First-principles data

Si [Fd-3m], ordered alloy formed by replacing 1 out of every 16 Si atoms with Be, Si₁₅Be (F-43m), uncharged cell, stretched in the [111] direction with all other strains free to relax; r²SCAN; strain energy at 15% tensile strain: 174.3 meV per atom; strain energy at 17.5% tensile strain: 232.9 meV per atom; strain energy at 20% tensile strain: 295.3 meV per atom; strain energy at 22.5% tensile strain: 358.5 meV per atom; strain energy at 25% tensile strain: 420.3 meV per atom